DFT results

According to HSE06, LaBiAl₂O₆ (R3) has a theoretical band gap of 4.69 eV. According to r²SCAN, CrNiGe (Pnma) has a volume of 13.4 Å³/atom.